[r2SCAN0] KMgBiBr₆ (potassium magnesium bismuth bromide) (space group P312, No. 149): calculated smallest direct gap = 5.370 eV